AuIn$_2$SnBi [#156] was studied in PET-OMat-S (machine-learned potential), where its C$_{44}$ equals 13.24 GPa, its Poisson's ratio (Hill) equals 0.396, its speed of sound (longitudinal, polycrystalline) equals 2.442 km/s, its polycrystalline shear wave velocity equals 1.014 km/s and its elastic Debye temperature θ$_D$ equals 111.8 K.
BaSrTi$_2$Sn$_4$O$_{12}$ [#107] ((001) biaxial strain, ε = -2%) was studied in GW (G0W0@HSE06), where its theoretical band gap equals 3.02 eV.
D019 Fe$_3$Ge ((0001) biaxial strain, ε = -2.4%) was studied in PBEsol, where its mean in-plane stress (negative in compression) equals -11.11 GPa.
In$_2$Al$_3$N$_5$ [#12] ((001) biaxial strain, ε = +2%) was studied in GLLB-SC, where its direction-averaged hole mass m$_h$ (harmonic mean) equals 0.772 mₑ.
PbCd$_2$ZnSe$_4$ [#1] (Cm-type order, 46% pairs of dissimilar atoms) was studied in Hartree-Fock, where its theoretical band gap equals 6.37 eV.
A-type Pu$_2$O$_3$ was studied in LDA+U (remark: doubtful), where its density of electronic states g(E) within roughly 0.2 eV on either side of the Fermi level equals 0.709 states/eV per atom and its spin polarisation near the Fermi level equals 100 %.
SnZnSSe [#156] ((0001) biaxial strain, ε = +2%) was studied in HSE06, where its theoretical band gap equals 1.37 eV.
Within rVV10, CS2 [P42/mnm] is found to have a lowest ω$_{opt}$(Γ) (< 0 if imaginary) of 58.57 1/cm.
Within r2SCAN, Zr$_2$TaMn$_3$ [#123] (-0.8% uniaxial strain parallel to [001]) is found to have a density of electronic states g(E) within roughly 0.2 eV on either side of the Fermi level of 1.158 states/eV per atom and a max. atomic spin moment m$_s$ of 2.938 Bohr magnetons.
Within HSE06, CsSnBr$_3$ [#127] ((001) in-plane biaxial strain of +3%, no out-of-plane cell relaxation) is found to have a theoretical band gap of 1.36 eV.
Within LDA, Bi$_3$AlO$_6$ [#146] (P = 9 GPa) is found to have a theoretical minimum direct energy gap of 1.965 eV.
Rb$_2$AuCuSe$_2$ [#12] was studied in PBEsol, where its formation energy per atom equals -0.67 eV atom⁻¹.